ωB97M-V//ωB97X-D3(BJ) predicts that the reactant complex of the gas-phase protolysis Cu(dmap)2 + CH3CH(CH3)OH → Cu(CH3CH(CH3)O)(dmap) + Hdmap (doublet; Hdmap: 1-dimethylamino-2-propanol, dmap: 1-dimethylamino-2-propoxide) (remark: not checked against measurements) has an enthalpy relative to the separated reactants at 298 K of -51.4 kJ/mol.
r2SCAN+rVV10//rev-vdW-DF2 gives CH3CH2I(ads) → CH2CH2I(ads) + H(ads) on Me-amd-precovered (2.5 nm⁻²) Rh(111) (1.57 nm² cell, Me-amd: N,N'-dimethylacetamidinate) (remark: the same calculation in rev-vdW-DF2 missed its lab check on clean surfaces' barriers; the slab's lower magnetic state isn't used; a reactant or product has no intact minimum; the clean surface's cell may differ in width) a change in transition-state energy from the clean surface, with both energies relative to the gas of 1.14 eV.
LAK on r2SCAN geometries predicts that 3C-SiC:S (F-43m, 1.56% of Si sites, [S] = 7.6×10²⁰ cm⁻³) (periodic array of neutral dopants, at the undoped r2SCAN lattice, site symmetry -43m, no spin-orbit coupling) (remark: not checked against measurements; another form is close in energy, and other methods may prefer it) has an E_F − E_C (undoped host with the same number of electrons in jellium) of 0.631 eV.
HSE06 on r2SCAN geometries gives an O atom (bonded to 3 Ga at 1.80 to 1.93 Å) in amorphous Ga-Zn-O with Ga:Zn = 5:1 (defect-free, quenched sample 3) (remark: such values missed their lab check; a learned potential made the glass) a ¹⁷O C_Q of 5.58 MHz.
ωB97M-V/SMD//B3LYP-D4 predicts that the initial intermediate in aqueous-phase Zr–O bond breaking by HF2⁻ in the Zr(OH)3–OZr(OH)3 cluster model of ZrO2 (no further explicit waters, etchant at 1 mol/L, a path on which the metal first binds the new group; at this point: with the bond whole and a new group other than water on the metal) has a Wiberg bond order (WBO) of the zirconium–oxygen bond to the leaving group of 0.88, an intrinsic atomic orbital partial charge on the central zirconium atom of 1.80 e, an IAO charge on the leaving O of -0.85 e and a Zr-F WBO (newly formed bond) of 0.67.
r2SCAN predicts that substitutional Sr_Hf in a Mo(110)/m-HfO2(010)/Mo(110) stack with 5.6 excess O atoms per nm² (2.9 Å from the electrode's outer plane at interface 1, at a site bonded to 7 O, 9.4×10¹³ per cm²) (remark: one site in one model; only its sign was checked against measurements) has a shift in electron barrier height (positive if the EWF increases) of 0.27 eV.
transition-state theory on r2SCAN+rVV10 gives the reaction Al-O + HCl → Al-Cl + H-O of one molecule with one Al-O bond in amorphous-phase Al2SiO5 (at one 1.81 Å bond picked as typical, with the attacked Al bonded to 4 O, and the leaving O to 1 Si and 2 Al at angles of 112° and 122° to the bond) (remark: not checked against measurements; a learned potential made the glass; other bonds change too; the search is unsure in glasses with a metal; no tunnelling or back reaction) a log10 per-bond rate (s⁻¹, equilibrated with 1 bar of gas, 400 °C) of -9.4 and a log10 per-bond rate (s⁻¹, equilibrated with 1 bar of gas, 900 °C) of -3.1.
PBE0-D3(BJ)//ωB97X-D3(BJ) predicts that the gas-phase protolysis RuCp2 + PH3 → Ru(PH2)Cp + CpH (remark: the same calculation in ωB97M-V missed its lab check on activation energies; the saddle lies below the separated products) has an activation enthalpy at 298 K relative to the separated reactants on the singlet surface of 164.5 kJ/mol.
ωB97M-V//r2SCAN+rVV10 with a CCSD(T) cluster correction predicts that the reaction BCl3(g) + H* → BCl2* + HCl(g) (exchange with a surface group; the two bonds swap partners) at a surface Sn atom next to Ge on H-covered Ge(001)-2×1 (2.56 nm² cell) (remark: not checked against measurements) has an energy barrier measured from the adsorbed state of 1.63 eV, a ΔE‡ measured from the infinitely separated reactants of 1.27 eV, a ΔE‡_rev (adsorbed products) of 1.01 eV and an effective energy barrier including the desorption step (largest climb from any state to any later state) of 1.63 eV.
HSE06 predicts that a C-for-N substitution adjacent to a Ga-for-Al substitution in AlN (in its lowest form at each charge) (remark: not checked against measurements) has a relaxation volume in charge state +1 with the Fermi level at the valence band maximum of 6.3 Å^3, a relaxation volume in charge state +1 with the Fermi level at the conduction band minimum of 13.3 Å^3, a rate of change of the formation energy with equibiaxial tensile strain in (001), charge +1, Fermi level at the top of the valence band of -51 meV/%, a minimum ∂E_form/∂ε over orientations, uniaxial tension along [100] with lateral relaxation, charge state +1, Fermi level at E_v of -54 meV/% and a max ∂E_form/∂ε for [100] uniaxial stress, tension positive, maximum taken over orientations, charge state q = +1, ε_F = VBM of 3 meV/%.
r2SCAN with a full core hole predicts that an O atom (neighbours Ga at 1.85 Å (which has 4 O), In at 2.07 Å (6 O), In at 2.18 Å (6 O), In at 2.39 Å (6 O)) in amorphous In-Ga-O with In:Ga = 2:1 (defect-free, quenched sample 7, 1 eV broadening, energy scale calibrated to ZnO's measured peak) (remark: such values missed their lab check; a learned potential made the glass) has an O K-edge XANES onset energy at σ = 0.25 Mb of 532.38 eV, a centroid energy of the O K-edge absorption spectrum between 528 and 548 eV of 538.75 eV, an O K-edge NEXAFS peak position (1st of 3) of 534.2 eV, an O K-edge absorption peak energy (2nd of 3 peaks) of 537.8 eV and an E_peak (O K-edge absorption, peak 3 of 3) of 546.6 eV.
DD-r2SCAN gives a F-for-O substitution adjacent to a Hf-for-La substitution in hexagonal La2O3 (in its lowest form at each charge) (remark: not checked against measurements) a (+/-) level relative to the valence band maximum of 5.32 eV, a ∂(ε(+1/-1) − E_VBM)/∂P of 11 meV/GPa and a linear pressure coefficient of E_CBM − ε(+1/-1) of -8 meV/GPa.
a collision-limit estimate on CCSD(T)//PBE0-D3(BJ) predicts that the gas-phase reaction PtI2 → PtI + I (remark: not checked against measurements; spin-orbit coupling is treated only roughly; a large T1 diagnostic; the program warned about an electronic state) has a log₁₀ of the upper-bound high-pressure-limit rate coefficient in s⁻¹ at 200 °C of -8.5, a log₁₀ of the upper-bound high-pressure-limit rate coefficient in s⁻¹ at 300 °C of -4.1 and a log₁₀ of the upper-bound high-pressure-limit rate coefficient in s⁻¹ at 400 °C of -0.9.
RPBE on r2SCAN geometries gives dissolved Mn in MoC (space group P-6m2) (rich limits set by the pure elements or spontaneous vacancies, ignoring other compounds) (remark: the same calculation in r2SCAN missed its lab check) a Q (V_Mo mechanism, equilibrium, Mo-rich, from the most stable site) of 8.45 eV, an equilibrium activation energy for diffusion by the C vacancy mechanism, relative to its most stable site (Mo-rich limit) of 6.56 eV, an equilibrium activation energy for diffusion by the Mo vacancy mechanism, relative to its most stable site (C-rich limit) of 8.08 eV and a Q (V_C mechanism, equilibrium, C-rich, from the most stable site) of 7.66 eV.
r2SCAN+rVV10 on r2SCAN geometries predicts that the recoil ejection of H from the surface of HCl-modified Si(100) (3.4 HCl nm⁻² added to the bare p(2×2) buckled-dimer surface) (kick along the outward normal to the H atom, which has 1 H-Si bond to the surface and lies 0.52 Å below the highest atom, 1.18 nm² cell at 0 K) (remark: the same calculation in r2SCAN missed its lab check on differences between elements' cohesive energies) has a single-point removal energy of neutral H with no geometry optimization of 3.53 eV.
optB88-vdW//rev-vdW-DF2 predicts that the decomposition SiCl3CH3* → CH3* + SiCl3* on MoSi2(110) (tetragonal, Mo/Si-terminated) (remark: the same calculation in rev-vdW-DF2 missed its lab check; DFT didn't follow the whole path) has a reaction barrier measured from the adsorbed reactant of 1.64 eV and a transition-state energy relative to the gas-phase reactant of -0.10 eV.